1. Fe7Ni [Cmmm], +3.6% biaxial strain in the (001) plane: EAM (force field) energy relative to the unstrained cell 31.52 meV/atom, mean in-plane stress, positive in tension 11.15 GPa
2. IrAl8 [I4/mmm], -1.5% biaxial strain in the (110) plane: PET-OMAD-S (machine-learned potential) energy relative to the unstrained cell 3.960 meV/atom, mean in-plane stress, positive in tension -2.810 GPa
3. zinc-blende AlAs, (001) in-plane biaxial strain of -3%: AM05 energy relative to the unstrained cell 15.03 meV/atom, mean in-plane stress, positive in tension -3.581 GPa
4. Ga5N2PAs2 [R3m], (0001) in-plane biaxial strain of -1.6%: PET-OMat-S (machine-learned potential) energy relative to the unstrained cell 4.736 meV/atom, mean in-plane stress, positive in tension -2.684 GPa
5. ordered GaTe0.5Se0.5 [P63mc], (0001) in-plane biaxial strain of +1.6%: PET-OMat-S+D3(BJ) (machine-learned potential) energy relative to the unstrained cell 3.856 meV/atom, mean in-plane stress, positive in tension 1.399 GPa
6. W2Au10Zn3Pd [Amm2], -1.5% biaxial strain in the (001) plane, other dimensions held: DFT-r2SCAN (remark: doubtful) energy relative to the unstrained cell 8.377 meV/atom
7. Pt3SSe5 [P31m], +1.5% uniaxial strain along [11-20], other dimensions held: r²SCAN+D3(BJ) energy relative to the unstrained cell 2.584 meV/atom, uniaxial stress, positive in tension 2.715 GPa
8. Bi3SbSe2Te4 [Pm], (010) biaxial strain, ε∥ = +2%, ε⊥ = 0: r²SCAN+D3(BJ) energy relative to the unstrained cell 5.104 meV/atom, mean in-plane stress, positive in tension 1.189 GPa
9. hexagonal-diamond Ge [P63/mmc], +4.5% biaxial strain in the (11-20) plane: DFT-r2SCAN energy relative to the unstrained cell 44.39 meV/atom, mean in-plane stress, positive in tension 6.589 GPa
10. Au2Pb [Fd-3m], -0.5% biaxial strain in the (001) plane: EAM (force field) energy relative to the unstrained cell 0.305 meV/atom, mean in-plane stress, positive in tension -0.466 GPa
11. Al2Ru [I4/mmm], uniaxial strain ∥ [001]: +0.5%: SG4 energy relative to the unstrained cell 0.215 meV/atom, uniaxial stress, positive in tension 1.071 GPa
12. SnPbSeTe [P4/nmm], +1.5% biaxial strain in the (001) plane, other dimensions held: rev-vdW-DF2 (remark: doubtful) energy relative to the unstrained cell 5.191 meV/atom
13. InAgTeS [I212121], uniaxial strain ∥ [100]: +1%: DFT-r2SCAN energy relative to the unstrained cell 0.186 meV/atom, uniaxial stress, positive in tension 0.222 GPa
14. Pb5CdSeTe5 [P3m1], -2.4% biaxial strain in the (0001) plane, other dimensions held: DFT-r2SCAN (remark: doubtful: two programs disagree under PBEsol) energy relative to the unstrained cell 12.66 meV/atom
15. ordered SrSi0.5Ge0.5H6 [R-3m], (0001) in-plane biaxial strain of +2.4%: SOGGA energy relative to the unstrained cell 2.926 meV/atom, mean in-plane stress, positive in tension 2.145 GPa
16. beta-GaS, +4.5% shear, axes [11-20] and [1-100]: PET-MAD-S 1.6+D3(BJ) (machine-learned potential) energy relative to the unstrained cell 5.382 meV/atom, shear stress 1.825 GPa
17. Au2Lu [P6/mmm], +3.6% strain along [0001], no Poisson relaxation: r²SCAN+D4 (remark: doubtful) energy relative to the unstrained cell 10.08 meV/atom
18. Mg6Si2NF [Fm-3m], (111) in-plane biaxial strain of +0.8%: SG4 energy relative to the unstrained cell 0.862 meV/atom, mean in-plane stress, positive in tension 1.201 GPa
19. Co3FeTi12 [C2/m], (001) in-plane biaxial strain of -1%: EAM (force field) energy relative to the unstrained cell 2.521 meV/atom, mean in-plane stress, positive in tension -2.554 GPa
20. Sc8Te3Se9 [C2], +1.5% biaxial strain in the (010) plane: DFT-r2SCAN energy relative to the unstrained cell 3.288 meV/atom, mean in-plane stress, positive in tension 1.412 GPa
21. C4F6 [R-3m], (0001) in-plane biaxial strain of +1%: PBEsol+D3(BJ) energy relative to the unstrained cell 0.392 meV/atom, mean in-plane stress, positive in tension 0.499 GPa
22. W3Au [Pm-3n], +0.8% uniaxial strain along [111]: HISS energy relative to the unstrained cell -0.015 meV/atom, uniaxial stress, positive in tension -0.116 GPa
23. Au2U [Cmmm], (001) in-plane biaxial strain of +3%: DFT-HSE06 (remark: doubtful: the cells may be in different spin or electronic states, so their differences needn't come from the stated change) energy relative to the unstrained cell 29.48 meV/atom
24. Al3Ni [Pmmm], (001) in-plane biaxial strain of -1.6%: DFT-PBEsol (remark: doubtful) energy relative to the unstrained cell 3.218 meV/atom